Simulation summary

La2ZnIn3 in Cm by DFT (PBEsol) => calculated band gap 0.00 eV
monoclinic ordered Sc<sub>0.4</sub>In<sub>0.4</sub>Ga<sub>0.2</sub>N in No. 12 by DFT (PBEsol) => calculated band gap 1.44 eV